Simulation summary

Calculations on one triplet O2 molecule in non-crystalline SiO$_{2}$ (at rest in the lowest-energy site of one cell, centered 3.03 Å from the nearest atom of the pristine glass, shortest O–O contact 3.00 Å) with r2SCAN+rVV10 (remark: a learned potential made the glass; the search can miss sites where the gas takes an electron or reacts) yield a QTAIM charge of the molecule of -0.02 e, an on-molecule spin as a fraction of the free-molecule spin (S/S$_{free}$) of 0.99, a molecular bond distance d$_{mol}$ of 1.224 Å, a largest single-atom displacement of the glass network of 0.06 Å and a ΔE$_{strain}$ of the amorphous host of 0.01 eV.
With r2SCAN+rVV10, we obtain for one H2 molecule in amorphous SiN:H containing 20 at.% hydrogen (modeled as Si$_{44}$N$_{62}$H$_{26}$) (at one cell's bottleneck, in a ring of 6 Si and 6 N atoms, centred 1.23 Å from the nearest atom of the undisturbed glass, closest contact H to H 1.65 Å, at the transition state) (remark: the glass is a bond-switching model) a QTAIM charge of the molecule of -0.03 e, a molecular bond distance d$_{mol}$ of 0.735 Å, a largest single-atom displacement of the glass network of 0.62 Å and a ΔE$_{strain}$ of the amorphous host of 0.49 eV.
Calculations on one H2 molecule in amorphous carbon-doped silicon oxide (SiCOH) with a methyl/Si molar ratio of two thirds (represented by Si$_{27}$C$_{18}$O$_{45}$H$_{54}$) (at rest in the lowest-energy site of one cell, centered 2.69 Å from the nearest atom of the pristine glass, shortest H–H contact 2.53 Å) with r2SCAN+rVV10 (remark: the glass is a bond-switching model) yield a QTAIM charge of the molecule of 0.00 e, a molecular bond distance d$_{mol}$ of 0.746 Å, a largest single-atom displacement of the glass network of 0.07 Å and a ΔE$_{strain}$ of the amorphous host of 0.00 eV.